Task: estimate the PBEsol on HSE06 geometries result for fluorine on the oxygen site neighboring nitrogen on the oxygen site (FO–NO) in tetragonal rutile SnO$_{2}$ (charge +1, spin 1/2, about C2v symmetry, nucleus: Sn with 4 O at 2.01 to 2.05 Å, 1 N at 2.09 Å and 1 F at 2.24 Å, 2.09 Å from the atom with the most spin, mean of 2 alike) (remark: the isotropic part lacks core polarization).
Answer: Fermi contact term of the ¹¹⁹Sn hyperfine interaction 423 MHz and A$_{dip}$(¹¹⁹Sn) (A∥ = A$_{iso}$ + 2A_dip) 7.79 MHz